Computed values

[r²SCAN+rVV10 shifted to the HSE06 gap] Tl2LaNpS4 (P2/m): calculated excess of the optical onset over the energy gap = 0.29 eV, optical absorption edge at 10 μm⁻¹ (direct transitions only) = 2.58 eV, α_dir(589 nm) = 0.071 per μm, ideal solar cell efficiency η (thickness L = 0.5 μm, direct absorption) = 14.8 %
[r²SCAN shifted to the HSE06 gap with spin–orbit coupling] TaO2At (Cmcm): calculated excess of the optical onset over the energy gap = 0.40 eV, optical absorption edge at 10 μm⁻¹ (direct transitions only) = 1.64 eV, α_dir(589 nm) = 14 per μm, ideal solar cell efficiency η (thickness L = 0.5 μm, direct absorption) = 22.8 %
[r²SCAN shifted to the HSE06 gap] PaScAgS4 (Imma): calculated excess of the optical onset over the energy gap = 0.10 eV, optical absorption edge at 10 μm⁻¹ (direct transitions only) = 3.85 eV, α_dir(589 nm) = 5.0 per μm, ideal solar cell efficiency η (thickness L = 0.5 μm, direct absorption) = 27.6 %
[r²SCAN+U shifted to the HSE06 gap] WZrMn2O8 (Cmmm): calculated excess of the optical onset over the energy gap = 0.30 eV, optical absorption edge at 10 μm⁻¹ (direct transitions only) = 4.11 eV, α_dir(589 nm) = 0.00 per μm, ideal solar cell efficiency η (thickness L = 0.5 μm, direct absorption) = 4.5 %
[r²SCAN+rVV10 shifted to the HSE06 gap] BaP3 (P2_1/c): calculated excess of the optical onset over the energy gap = 0.23 eV, optical absorption edge at 10 μm⁻¹ (direct transitions only) = 2.50 eV, α_dir(589 nm) = 0.00 per μm, ideal solar cell efficiency η (thickness L = 0.5 μm, direct absorption) = 15.9 %
[r²SCAN shifted to the HSE06 gap] La2RaH8 (Immm): calculated excess of the optical onset over the energy gap = 0.46 eV, optical absorption edge at 10 μm⁻¹ (direct transitions only) = 3.12 eV, α_dir(589 nm) = 0.00 per μm, ideal solar cell efficiency η (thickness L = 0.5 μm, direct absorption) = 4.4 %
[r²SCAN+U+rVV10 shifted to the HSE06 gap] PaVI6 (P-31m): calculated excess of the optical onset over the energy gap = 0.06 eV, optical absorption edge at 10 μm⁻¹ (direct transitions only) = 3.93 eV, α_dir(589 nm) = 0.00 per μm, ideal solar cell efficiency η (thickness L = 0.5 μm, direct absorption) = 4.5 %
[r²SCAN+U+rVV10 shifted to the HSE06 gap] Na2TlTiBr6 (P1): calculated excess of the optical onset over the energy gap = 0.19 eV, optical absorption edge at 10 μm⁻¹ (direct transitions only) = 3.87 eV, α_dir(589 nm) = 0.00 per μm, ideal solar cell efficiency η (thickness L = 0.5 μm, direct absorption) = 6.3 %
[r²SCAN shifted to the HSE06 gap] OsCaBa2N4 (Pmmn): calculated excess of the optical onset over the energy gap = 0.06 eV, optical absorption edge at 10 μm⁻¹ (direct transitions only) = 1.16 eV, α_dir(589 nm) = 18 per μm, ideal solar cell efficiency η (thickness L = 0.5 μm, direct absorption) = 30.6 %
[r²SCAN shifted to the HSE06 gap] CuCeNTe (P4/nmm): calculated excess of the optical onset over the energy gap = 0.05 eV, optical absorption edge at 10 μm⁻¹ (direct transitions only) = 1.13 eV, α_dir(589 nm) = 48 per μm, ideal solar cell efficiency η (thickness L = 0.5 μm, direct absorption) = 25.3 %
[r²SCAN+rVV10 shifted to the HSE06 gap] NbNaRb2Te4 (I-42m): calculated excess of the optical onset over the energy gap = 0.02 eV, optical absorption edge at 10 μm⁻¹ (direct transitions only) = 2.03 eV, α_dir(589 nm) = 13 per μm, ideal solar cell efficiency η (thickness L = 0.5 μm, direct absorption) = 30.1 %
[r²SCAN+rVV10 shifted to the HSE06 gap] BiYTl2S4 (P2/m): calculated excess of the optical onset over the energy gap = 0.60 eV, optical absorption edge at 10 μm⁻¹ (direct transitions only) = 2.64 eV, α_dir(589 nm) = 2.9 per μm, ideal solar cell efficiency η (thickness L = 0.5 μm, direct absorption) = 16.2 %
[r²SCAN+rVV10 shifted to the HSE06 gap] InBiBa2S5 (Cmc2_1): calculated excess of the optical onset over the energy gap = 0.58 eV, optical absorption edge at 10 μm⁻¹ (direct transitions only) = 3.46 eV, α_dir(589 nm) = 0.00 per μm, ideal solar cell efficiency η (thickness L = 0.5 μm, direct absorption) = 5.1 %
[r²SCAN+rVV10 shifted to the HSE06 gap] AlGaZnTe2Se2 (P1): calculated excess of the optical onset over the energy gap = 0.27 eV, optical absorption edge at 10 μm⁻¹ (direct transitions only) = 3.01 eV, α_dir(589 nm) = 0.00 per μm, ideal solar cell efficiency η (thickness L = 0.5 μm, direct absorption) = 9.3 %
[r²SCAN shifted to the HSE06 gap] Ag4SiO4 (P4_2/n): calculated excess of the optical onset over the energy gap = 0.57 eV, optical absorption edge at 10 μm⁻¹ (direct transitions only) = 3.13 eV, α_dir(589 nm) = 0.00 per μm, ideal solar cell efficiency η (thickness L = 0.5 μm, direct absorption) = 9.8 %
[r²SCAN+rVV10 shifted to the HSE06 gap] C8H4ClNO2 (Pna2_1): calculated excess of the optical onset over the energy gap = 0.01 eV, optical absorption edge at 10 μm⁻¹ (direct transitions only) = 3.72 eV, α_dir(589 nm) = 0.00 per μm, ideal solar cell efficiency η (thickness L = 0.5 μm, direct absorption) = 9.6 %